4H-SiC in P63mc, #186, gold interstitial, lowest-energy structure taken separately for each charge
functional: HSE06
remark: not checked against measurements
(2+/+) double donor level above the valence band: 0.55 eV
pressure coefficient of ε(+2/+1) − E_V: 3 meV/GPa
pressure coefficient of E_C − ε(+2/+1): 0 meV/GPa

CaF2 in Fm-3m, #225, vacancy–vacancy complex (V(F)–V(Ca)), lowest-energy structure taken separately for each charge
functional: DD-r²SCAN
remark: not checked against measurements
(−/2−) double acceptor level above the valence band: 11.3 eV
pressure coefficient of ε(-1/-2) − E_V: 50 meV/GPa
pressure coefficient of E_C − ε(-1/-2): 21 meV/GPa

wurtzite AlN, molybdenum interstitial
functional: r²SCAN with HSE06 band edges
remark: a lower state may be missing; less sure for a partly filled d or f shell; a charge may not be stable; an unsure finite-size correction; the host's gap may be too narrow; the guest may have taken a host atom's site
(5+/4+) transition level above the valence band: 0.10 eV
(5+/4+) transition level below the conduction band: 5.50 eV

interstitial O in amorphous InGaZnO4, at a site where it rests at charge 0 as a peroxide ion, with O bonded to Zn at 2.05 Å, Ga at 2.07 Å, and O bonded to Ga at 1.95 Å, Zn at 2.10 Å, In at 2.28 Å
functional: r2SCAN
remark: a learned potential made the glass; not checked against measurements, and a related check on crystals missed; one site in one model
(0/2−) transition level above the valence band: 0.29 eV

Ti interstitial within a freestanding 2H-MoS2 monolayer
functional: HSE06
remark: such values missed their lab check
(−/2−) double acceptor level above the valence band: 2.61 eV
(−/2−) double acceptor level below the conduction band: -0.38 eV
(-1/-2) charge transition level relative to the vacuum level: -3.77 eV

Ta on W's site beside O on Se's site in free-standing monolayer 2H-WSe2
functional: dielectric-dependent range-separated hybrid r²SCAN
remark: such values missed their lab check
acceptor ionization energy (0/−): 0.89 eV
(0/−) acceptor level below the conduction band: 1.69 eV
(0/-1) charge transition level relative to the vacuum level: -4.88 eV

ordered Hf0.5Zr0.5O2 in Pc, #7, copper dopant on a hafnium site, N↑ − N↓ equivalent to 2 μB at q = -1 and 1 μB at q = -2
functional: DD-r²SCAN
(−/2−) double acceptor level above the valence band: 1.84 eV
(−/2−) double acceptor level below the conduction band: 4.49 eV

In-for-Mo substitution in a freestanding 2H-phase MoSe2 monolayer
functional: dielectric-dependent range-separated hybrid r²SCAN
remark: such values missed their lab check
(+/0) donor level above the valence band: 0.29 eV
donor ionization energy (+/0): 2.15 eV
(+1/0) charge transition level relative to the vacuum level: -5.70 eV
acceptor ionization energy (0/−): 1.47 eV
(0/−) acceptor level below the conduction band: 0.97 eV
(0/-1) charge transition level relative to the vacuum level: -4.52 eV

S_P substitutional impurity in free-standing 2D black phosphorus (phosphorene)
functional: rev-vdW-DF2
remark: such values missed their lab check
(+/0) donor level above the valence band: -0.02 eV
donor ionization energy (+/0): 0.80 eV
(+1/0) charge transition level relative to the vacuum level: -5.18 eV
acceptor ionization energy (0/−): 0.89 eV
(0/−) acceptor level below the conduction band: -0.11 eV
(0/-1) charge transition level relative to the vacuum level: -4.26 eV

sapphire (Al2O3), carbon dopant on an aluminum site
functional: DD-RSH-CAM
remark: the host's gap may be too wide; this method missed its lab check
(+/0) donor level above the valence band: 6.19 eV
donor ionization energy (+/0): 3.79 eV
(0/2−) transition level above the valence band: 6.85 eV
(0/2−) transition level below the conduction band: 3.13 eV

cubic Y2O3 in Ia-3, #206, oxygen-site vacancy, lowest-energy structure taken separately for each charge
functional: DD-r²SCAN
remark: not checked against measurements
(+/0) donor level above the valence band: 4.97 eV
pressure coefficient of ε(+1/0) − E_V: 4 meV/GPa
pressure coefficient of E_C − ε(+1/0): 25 meV/GPa

O substitutional at the Bi site of freestanding single-layer BiOCl
functional: dielectric-dependent range-separated hybrid r²SCAN
remark: such values missed their lab check
acceptor ionization energy (0/−): 1.26 eV
(0/−) acceptor level below the conduction band: 3.67 eV
(0/-1) charge transition level relative to the vacuum level: -7.54 eV
(−/2−) double acceptor level above the valence band: 2.88 eV
(−/2−) double acceptor level below the conduction band: 2.05 eV
(-1/-2) charge transition level relative to the vacuum level: -5.92 eV

an extra Zn atom in fluorosilicate glass (SiOF) with 7% F, mean over cells' lowest sites
functional: HSE06 on r²SCAN geometries
remark: not checked against measurements; the glass is a bond-switching model
(2+/+) double donor level above the valence band: 3.24 eV
(+/0) donor level above the valence band: 3.27 eV

C in Fd-3m, #227, substitutional indium
functional: G0W0 from r²SCAN + r²SCAN relaxation energies
remark: not converged with the cell's size; the host's gap may be too narrow; not checked against measurements
acceptor ionization energy (0/−): 1.86 eV

bixbyite In2O3, carbon dopant on an indium site, 24d Wyckoff site with 6 oxygen neighbors, average site–O distance 2.19 Å
functional: DD-RSH-CAM + a hydrogenic model with r²SCAN's band mass
remark: the host's gap may be too wide; this method missed its lab check
(+/0) donor level above the valence band: 3.65 eV
donor ionization energy (+/0): 0.03 eV

β-Si3N4 in P63/m, B on Si's site next to O on N's site, in its lowest form at each charge
functional: DD-r²SCAN
remark: the pair may not be bound; its two charges lie on unlike sites or axes; not checked against measurements
(0/2−) transition level above the valence band: 5.80 eV
pressure coefficient of ε(0/-2) − E_V: -1 meV/GPa
pressure coefficient of E_C − ε(0/-2): 15 meV/GPa